Formula & Symmetry & System & Theory & Remark & Result \\
\hline
amorphous mixed oxide of indium, gallium and zinc in the atomic proportions 2:1:2 & - & O atom (bonded to 1 In, 1 Ga and 1 Zn at 1.82 to 2.06 Å), defect-free, quenched sample 1 & r2SCAN with semicore states & such values missed their lab check; a learned potential made the glass; the sign means little, as η is near 1 & C_Q (e²qQ/h) of ¹⁷O 5.03 MHz \\
(100) facet of HfF$_{4}$ & - & reaction Hf* + 4 F* + 3 HI(g) → Hf vacancy + HfFI3(g) + 3 HF(g) at a top Hf atom (originally bonded to 6 F), 1.52 nm² cell & RPBE//r2SCAN+rVV10 & r2SCAN+rVV10 missed its lab check on which materials etch & overall energy of reaction per atom etched 1.90 eV \\
Ge DB backed by three O atoms near the Ge(001)/GeO$_{2}$ interface & - & 3.7 Å into the amorphous GeO2 from interface 2, total charge 0, reaction: Ge-H + H′2 → Ge-H′ + HH′ & HSE06 + transition-state theory with a kT/h prefactor & one path at one site in one model; the products have a lower arrangement; not checked against measurements & log10(k$_{rev}$/s⁻¹) with zero-point energy correction at 125 °C -23.7; log10(k$_{rev}$/s⁻¹) with zero-point energy correction at 400 °C -8.5 \\
gaseous Rh(N2)⁻ & - & anion of: (dinitrogen)rhodium & ωB97M-V//ωB97X-D3(BJ) & - & spin multiplicity of the ground state 1 \\
ε-CoSi & - & substitutional W impurity at the Co site (WCo) & r²SCAN & not checked against measurements & relaxation volume 11.7 Å3; site-projected magnetic moment at the solute, μ$_{solute}$ 0.4 μB; ΔM$_{tot}$ (defective minus pristine cell) 3.5 μB; slope of the defect formation energy versus biaxial strain in the (001) plane (tensile positive) -223 meV/%; strain coefficient of the formation energy for uniaxial stress along [100], tension positive -81 meV/% \\
melt-quenched amorphous InGaZnO$_{4}$ (quench rate 270 K/ps) & - & In atom (neighbours O at 2.02, 2.08, 2.10, 2.27 and 2.35 Å; nearest metal In at 3.28 Å; 6.81 Å from the defect) at an O vacancy holding one H (charge 0; as H on metal; the missing O was bonded to 2 In and 1 Zn; nearest metals In at 1.8 Å, In at 2.0 Å, In at 2.6 Å, Ga at 3.2 Å and Ga at 3.3 Å) & r²SCAN & not checked against measurements; a learned potential made the glass; this method's Ga and In couplings were 30 to 70% too small in two measured radicals; the isotropic part lacks core polarization; this form is never the stable one in HSE06 & ¹¹⁵In isotropic hyperfine coupling constant 50.9 MHz; principal value of A(¹¹⁵In) with the smallest magnitude 49.4 MHz; intermediate-magnitude principal value of the ¹¹⁵In hyperfine tensor 49.5 MHz; ¹¹⁵In HFCC (largest-magnitude principal component) 53.6 MHz \\
a free-standing (111) film of 5 cation layers cut from polar orthorhombic (Pca21) ZrO2 & - & polar axis c, with 4 × (O replaced by NH) on each face per 46 Å² cell & r2SCAN+rVV10 & not checked against measurements & mean bond length of N bound to 4 cations (inside the film) 2.12 Å; mean Bader charge of N bound to 4 cations (inside the film) -1.66 e \\
2×1 reconstruction of the clean Si(001) surface & - & reaction SiH2Cl2(g) → SiHCl2* + H* (dissociative adsorption; SiHCl2 goes to the C atom and H to the Si atom) at the two atoms of one dimer (bare Si and bare C), 2.36 nm² cell & transition-state theory on r2SCAN+rVV10 & this method missed its lab check on barriers & log10 of the surface reaction rate constant in s⁻¹, starting from the adsorbed state, at 800 °C 10.7; log10 of the surface reaction rate constant in s⁻¹, starting from the adsorbed state, at 1000 °C 10.9 \\
an isolated pair of neutral Li and Kr atoms & - & lowest electronic state found, relative to the separate atoms & scalar-relativistic ωB97M-V & not checked against measurements & pair potential V(r) at r = 1.4 Å 8.094 eV; pair potential V(r) at r = 1.5 Å 5.574 eV; pair potential V(r) at r = 1.6 Å 3.840 eV; pair potential V(r) at r = 1.8 Å 1.848 eV; pair potential V(r) at r = 2 Å 0.935 eV; pair potential V(r) at r = 2.2 Å 0.518 eV \\
Si & - & Y at an interstitial site (Y$_{\mathrm{i}}$), charge +1, spin 1, about C3v symmetry, nucleus: Si with 4 Si at 2.33 to 2.50 Å and 1 Y at 2.87 Å, 2.87 Å from the atom with the most spin, mean of 3 alike & HSE06 & the ground state is unsure & Voronoi spin population of the atom 0.115 electrons; spin-up minus spin-down s occupation in the atom's PAW sphere 0.001 electrons; net p-electron spin within the atom's projector augmented-wave sphere 0.032 electrons; d-orbital spin population in the atom's PAW sphere 0.002 electrons \\
single Mo_Si defect 4.2 Å beneath the Si-terminated TaSi$_{2}$(10$\bar{1}$2) surface & - & - & rev-vdW-DF2 & - & signed vertical distance of Mo above the clean slab's top atoms -3.94 Å; shift of Mo from its lattice site 0.27 Å; minimum Mo–Si interatomic distance 2.57 Å; minimum Mo–Ta interatomic distance 2.61 Å; Bader charge on Mo -0.01 e; Δr$_{max}$ (host atoms) 0.24 Å \\
reaction MoH2Cp2* + H* → MoH2(Cp)* + CpH* on Mo(321) & - & - & harmonic transition-state theory on RPBE//rev-vdW-DF2 & only an estimate, as no saddle converged & log10 of the forward rate constant in s⁻¹ at 200 °C, per site at unit coverages -7.7; log10 of the forward rate constant in s⁻¹ at 300 °C, per site at unit coverages -4.2; log10 of the forward rate constant in s⁻¹ at 400 °C, per site at unit coverages -1.8; log10 of the reverse rate coefficient in s⁻¹ per surface site at 300 °C, for unit coverages of the reacting species -6.4 \\
NiF* → Ni* + F* step on the (111) surface of NiSi with mixed Ni/Si termination & - & - & optB88-vdW//rev-vdW-DF2 & this method puts whole depositions too far uphill; a bond is so stretched that an adsorbate may be little more than its pieces & reaction energy E$_{rxn}$, non-interacting separate adsorbates -0.98 eV \\
TiSi & Pnma, #62 & interstitial F (F$_{\mathrm{i}}$) diffusion, in the fastest direction, along [010], under 1 bar of F2, as if the solution stayed dilute and no compound formed & PBEsol + harmonic transition-state theory on rescaled r2SCAN geometries and vibrations & not checked against measurements & log₁₀[Φ/(atoms m⁻¹ s⁻¹)] at 800 °C 15.7 \\
one Pt atom on unsupported monolayer hexagonal BN containing a Stone-Wales defect & - & where it lands from below & r2SCAN+rVV10 & the atom heals the defect & Bader charge of Pt -0.10 e; μ_Pt (Hirshfeld) 0.00 μB; total magnetic moment 0 μB; d$_{min}$(Pt–N) 2.00 Å \\
the gas-phase ion-pair formation e⁻ + Pt(C2H4)(CO)3 → Pt(CO)3⁻ + C2H4⁺ + e⁻ & - & - & B2GP-PLYP-D3(BJ)//ωB97X-D3(BJ) & not checked against measurements & thermochemical threshold at 0 K 9.40 eV \\